First-principles data

formula	space group	method	remark	net moment [μB/atom]
monoclinic Nd2Ru2Al2C	C2/m	v2-sregTM	-	0.9
tetragonal CuCo3Al2	P4/mmm	r2SCAN	doubtful: it relaxed to a cell whose proportions differ from the given one's by over 8%	0.5